Calculated properties

hydroxylated h-La2O3(0001) with 10.0 OH nm⁻², O atom (bonded to C, and to La of the surface; accepting an H bond from O) of intact adsorbed HCOOH, adsorbate coverage of 0.83 per nm² | PBEsol ΔSCF on r²SCAN+rVV10 geometries (remark: its lab check passed, but had no case like this; one of several forms of this termination; the surface is metastable, as it has a lower form; the substrate's O line converged slowly; at best metastable, as a reacted form is lower; a bond of the surface opens; a little less sure, as it converged slowly) | O 1s core-level shift with respect to the substrate line 2.20 eV
exchange reaction Sn(CH3)4(g) + BH3(g) → SnH(CH3)3(g) + BH2CH3(g) | ωB97X-D3(BJ) | entropy of the singlet transition state relative to the separated reactants at 298 K and 1 bar -132.9 J/(mol K) | ZPE correction to the singlet barrier height measured from the isolated reactants 12.9 kJ mol⁻¹